HSE06 gives a (010)-oriented film of Tl₄InI₅ (≈10-Å-thick layer) a calculated band-gap energy of 2.51 eV.
BEEF-vdW predicts that Li₂Al₂Se₃S in C2 has a cell volume per atom of 22.7 Å3/atom.